Calculated properties

bare Cu(111), reaction Hf(OtBu)4 → C16H35HfO4* + H* (by C-H scission; Hf(OtBu)4 = tetrakis(tert-butoxo)hafnium) at a full inhibitor layer of 3-hexyne (bound by hexyne → C6H9* + ½ H2; 2.7 per nm²), less one molecule per cell,, 1.48 nm² cell, gas at 10 Pa; transition-state theory on optB88-vdW//r²SCAN+rVV10 (remark: not checked against measurements; the inhibitors move aside, over an unknown barrier; with estimated vibrations); Ea(from adsorbed state, 250 °C) in the Arrhenius rate law: 1.78 eV; decadic logarithm of the rate coefficient in s⁻¹ for reaction out of the adsorbed state at 250 °C: -5.6; log10 of the reverse rate constant in s⁻¹ at 250 °C: 5.0; log10 of the reaction probability per surface collision at 250 °C: -14.3
pristine Rh(111), surface Rh atom (bonded to 9 Rh, and to 2 Si of the adsorbate; 0.2 Å above the adsorbate-free surface's top heavy atom) beside reacted Si2Cl6 (split into 2 × Cl2Si (on Rh) and 2 × Cl (on Rh)), coverage = 1.01/nm2; PBEsol ΔSCF on r²SCAN+rVV10 geometries (remark: its lab check passed, but had no case like this; other products may be lower); EB(Rh 3d5/2) (EF = 0, calibrated to one experimental line): 307.31 eV; binding energy offset of the rhodium 3d5/2 photoemission peak from the substrate's own peak: 0.09 eV
amorphous In-Ga-Zn oxide (In:Ga:Zn = 5:1:3), O atom (bonded to 3 In and 1 Zn at 2.06 to 2.46 Å), defect-free, quenched sample 3; HSE06 on r²SCAN geometries (remark: such values missed their lab check; a learned potential made the glass); oxygen-17 quadrupolar coupling C_Q: 3.57 MHz
(0001) surface of AlN with three quarters of the outermost aluminum atoms bonded to NH2 and the remainder to NH3, band of the Al-N stretch of NH2 bonded to Al (mixed with the motion of the slab's own bonds; wag of NH2 bonded to Al; the lower in wavenumber of 2 such; 11 modes per cell), simulation cell of 1.0 nm²; r²SCAN+rVV10 (remark: the slab has an unscreened polarization field); mean harmonic wavenumber weighted by IR intensity: 653 cm⁻¹; harmonic freq. (deuterated, H → D): 616 cm⁻¹
gas-phase dissociative electron attachment e⁻ + BMe2(StBu) → BMe2⁻ + StBu; PBE0-D3(BJ)//ωB97X-D3(BJ) (remark: not checked against measurements); thermochemical threshold Eth(0 K): 4.52 eV
cubic ceria, W interstitial (W_i); r2SCAN; nearest-neighbor W-O distance (charge state +6): 1.84 Å; nearest-neighbor W-O distance (charge state +4): 2.12 Å; nearest-neighbor W-O distance (charge state +3): 2.16 Å; nearest-neighbor W-O distance (charge state +2): 2.19 Å
breaking of the Al-O bond in a cluster model of Al2O3, Al(OH)F(H2O)-OAl(OH)2(H2O), by HF with H3O⁺ participation in the aqueous phase, 3 additional explicit water molecules, 1 M preassociated etchant, incoming ligand binds to the metal first; r²SCAN-D4/SMD//B3LYP-D4 (remark: this method missed its lab check; includes the metal's uptake of water; the metal may hold too few waters; forms with a further bridge, which can be much lower, were left out); Gibbs free energy of the reactant complex relative to the separated reactants at 25 °C: -83.6 kJ/mol; free energy of TS1 (Al–F formation with H transfer) relative to the isolated reactants at 25 °C: -32.7 kJ/mol; ΔG(INT) relative to isolated reactants (bond unbroken, new metal-bound group other than H₂O, T = 25 °C): -96.0 kJ/mol; G(TS2) − G(separated reactants) for the Al–O bond-breaking step at 25 °C: -47.4 kJ/mol; G(product complex) − G(separated reactants) at 25 °C: -73.2 kJ/mol
NH adsorbed on Mo(111), A = 1.2 nm²; r²SCAN+rVV10//rev-vdW-DF2; mean energy of formation per adsorbate from NH3(g) and H2(g) at 0.8 per nm²: -0.94 eV; mean energy of formation per adsorbate from NH3(g) and H2(g) at 3.3 per nm²: -1.06 eV; mean energy of formation per adsorbate from NH3(g) and H2(g) at 5.8 per nm²: -0.93 eV; mean energy of formation per adsorbate from NH3(g) and H2(g) at 7.5 per nm²: -0.88 eV